Calculated properties

| Formula | System | Theory | Energy of mixing from SbTaSe4 and BiTaSe4 as such sheets [meV/atom] |
|---|---|---|---|
| BiSbTa2Se8 | sheet | PET-MAD-S 1.6 (machine-learned potential) | 0.505 |